{"formula": "α-Al2O3", "case": "technetium atom occupying an aluminum lattice site, charge +3, spin 1/2, about C1 symmetry, nucleus: O with 3 Al at 1.92 to 2.10 Å and 1 Tc at 1.97 Å, 1.97 Å from the atom with the most spin", "xc": "HSE06", "principal ¹⁷O hyperfine value (smallest in size) [MHz]": 2.88, "principal ¹⁷O hyperfine value (middle in size) [MHz]": 4.31, "principal ¹⁷O hyperfine value (largest in size) [MHz]": -22.1, "core-polarization part of the isotropic ¹⁷O hyperfine coupling [MHz]": 5.62}
{"formula": "monoclinic HfO2", "sg": "P2_1/c, monoclinic", "case": "technetium atom occupying a hafnium lattice site, charge +2, spin 1/2, about C1 symmetry, nucleus: O with 1 Tc at 1.99 Å and 3 Hf at 2.21 to 2.33 Å, 1.99 Å from the atom with the most spin", "xc": "HSE06", "principal ¹⁷O hyperfine value (smallest in size) [MHz]": 2.23, "principal ¹⁷O hyperfine value (middle in size) [MHz]": 8.58, "principal ¹⁷O hyperfine value (largest in size) [MHz]": -13.6, "core-polarization part of the isotropic ¹⁷O hyperfine coupling [MHz]": 1.67}
{"formula": "cubic Y2O3", "sg": "Ia-3", "case": "Ni on Y's site, charge -1, spin 1, on the Y site with 6 O at a mean 2.28 Å, about S6 symmetry, nucleus: O with 3 Y at 2.22 to 2.29 Å and 1 Ni at 2.24 Å, 2.24 Å from the atom with the most spin, mean of 6 alike", "xc": "HSE06", "principal ¹⁷O hyperfine value (smallest in size) [MHz]": -9.56, "principal ¹⁷O hyperfine value (middle in size) [MHz]": -9.59, "principal ¹⁷O hyperfine value (largest in size) [MHz]": -20.6, "core-polarization part of the isotropic ¹⁷O hyperfine coupling [MHz]": 2.29}
{"formula": "monoclinic O2Zr", "case": "complex of an interstitial hydrogen atom and a chlorine atom occupying an oxygen lattice site, charge -1, spin 1/2, on the O site with 3 Zr at a mean 2.09 Å, about C1 symmetry, nucleus: O with 4 Zr at 2.14 to 2.23 Å, 2.17 Å from the atom with the most spin", "xc": "HSE06", "principal ¹⁷O hyperfine value (smallest in size) [MHz]": 2.72, "principal ¹⁷O hyperfine value (middle in size) [MHz]": 4.19, "principal ¹⁷O hyperfine value (largest in size) [MHz]": -5.25, "core-polarization part of the isotropic ¹⁷O hyperfine coupling [MHz]": 0.73}
{"formula": "OZn", "case": "complex of a nitrogen atom occupying an oxygen lattice site and a silver atom occupying a zinc lattice site, charge 0, spin 1, about C1 symmetry, nucleus: O with 3 Zn at 1.94 to 1.95 Å and 1 Ag at 2.23 Å, 3.46 Å from the atom with the most spin", "xc": "HSE06", "remark": "the ground state is unsure", "principal ¹⁷O hyperfine value (smallest in size) [MHz]": -1.65, "principal ¹⁷O hyperfine value (middle in size) [MHz]": -3.77, "principal ¹⁷O hyperfine value (largest in size) [MHz]": -16.8, "core-polarization part of the isotropic ¹⁷O hyperfine coupling [MHz]": 4.63}
{"formula": "β-Ga2O3", "sg": "C2/m, monoclinic", "case": "complex of an interstitial lithium atom and a lithium atom occupying a gallium lattice site, charge 0, spin 1/2, on the Ga site with 4 O at a mean 1.84 Å, about C1 symmetry, nucleus: O with 3 Ga at 1.85 to 1.99 Å, 2.5 Å from the atom with the most spin", "xc": "HSE06", "remark": "a lower, rearranged state exists", "principal ¹⁷O hyperfine value (smallest in size) [MHz]": -9.98, "principal ¹⁷O hyperfine value (middle in size) [MHz]": -10.1, "principal ¹⁷O hyperfine value (largest in size) [MHz]": -80.3, "core-polarization part of the isotropic ¹⁷O hyperfine coupling [MHz]": 19.8}
{"formula": "zircon-type HfO4Si", "case": "complex of a silicon antisite on the hafnium site and a fluorine atom occupying an oxygen lattice site, charge +2, spin 1/2, about C1 symmetry, nucleus: O with 1 Si at 1.67 Å and 1 Hf at 2.15 Å, with the most spin", "xc": "HSE06", "principal ¹⁷O hyperfine value (smallest in size) [MHz]": 66.9, "principal ¹⁷O hyperfine value (middle in size) [MHz]": 67.9, "principal ¹⁷O hyperfine value (largest in size) [MHz]": -279, "core-polarization part of the isotropic ¹⁷O hyperfine coupling [MHz]": 97.1}
{"formula": "rutile GeO2", "sg": "P4_2/mnm, tetragonal", "case": "technetium atom occupying a germanium lattice site, charge 0, spin 3/2, about D2h symmetry, nucleus: O with 2 Ge at 1.86 to 1.89 Å and 1 Tc at 1.97 Å, 1.97 Å from the atom with the most spin, mean of 4 alike", "xc": "HSE06", "principal ¹⁷O hyperfine value (smallest in size) [MHz]": 2.13, "principal ¹⁷O hyperfine value (middle in size) [MHz]": 5.05, "principal ¹⁷O hyperfine value (largest in size) [MHz]": -7.08, "core-polarization part of the isotropic ¹⁷O hyperfine coupling [MHz]": 2.68}
{"formula": "rutile (O2Ti)", "case": "iridium atom occupying a titanium lattice site, charge +2, spin 3/2, about D2h symmetry, nucleus: O with 3 Ti at 1.93 to 2.00 Å, 4.56 Å from the atom with the most spin, mean of 8 alike", "xc": "HSE06", "principal ¹⁷O hyperfine value (smallest in size) [MHz]": 0.14, "principal ¹⁷O hyperfine value (middle in size) [MHz]": 0.22, "principal ¹⁷O hyperfine value (largest in size) [MHz]": -0.91, "core-polarization part of the isotropic ¹⁷O hyperfine coupling [MHz]": 0.24}
{"formula": "MgO", "sg": "Fm-3m", "case": "B on Mg's site next to Ti on Mg's site, charge +1, spin 1, about C1 symmetry, nucleus: O with 5 Mg at 2.08 to 2.12 Å and 1 Ti at 2.18 Å, 2.18 Å from the atom with the most spin", "xc": "HSE06", "principal ¹⁷O hyperfine value (smallest in size) [MHz]": 2.33, "principal ¹⁷O hyperfine value (middle in size) [MHz]": 2.55, "principal ¹⁷O hyperfine value (largest in size) [MHz]": -4.85, "core-polarization part of the isotropic ¹⁷O hyperfine coupling [MHz]": 0.91}
{"formula": "HfO4Zr", "sg": "Pc, monoclinic", "case": "complex of a nitrogen atom occupying an oxygen lattice site and an aluminum atom occupying a zirconium lattice site, polar orthorhombic phase, Hf and Zr in alternate (001) planes, charge -1, spin 1/2, on the O site with 1 Hf and 2 Zr at a mean 2.11 Å, about C1 symmetry, nucleus: O with 2 Zr at 2.02 to 2.20 Å and 1 Hf at 2.12 Å, 2.7 Å from the atom with the most spin", "xc": "HSE06", "principal ¹⁷O hyperfine value (smallest in size) [MHz]": -6.42, "principal ¹⁷O hyperfine value (middle in size) [MHz]": -6.54, "principal ¹⁷O hyperfine value (largest in size) [MHz]": -27.5, "core-polarization part of the isotropic ¹⁷O hyperfine coupling [MHz]": 5.65}
{"formula": "ZrSiO4", "sg": "I41/amd", "case": "P on Si's site, charge 0, spin 1/2, about Cs symmetry, nucleus: O with 1 P at 1.52 Å and 2 Zr at 2.28 to 2.31 Å, 2.28 Å from the atom with the most spin", "xc": "HSE06", "remark": "this charge is never the stable one", "principal ¹⁷O hyperfine value (smallest in size) [MHz]": 5.50, "principal ¹⁷O hyperfine value (middle in size) [MHz]": 7.30, "principal ¹⁷O hyperfine value (largest in size) [MHz]": 8.19, "core-polarization part of the isotropic ¹⁷O hyperfine coupling [MHz]": -0.01}